Simulation summary

compound; space group; case; theory; result
Pd6GeSi2; P3, #143; Bi(Si) (site 1 of 2), 1/6 substitution; r²SCAN; DOS near E_F (about ±0.4 eV) 0.202 states/eV per atom
Cu2MnNiAs2; P2_1/m, #11; -; GGA-PBE; heat of formation -0.04 eV atom⁻¹